## orthorhombic Sc₁₇GaTe₉S₁₈ [Imm2]
HSEsol results
total magnetic moment per atom: 0.00 μB/atom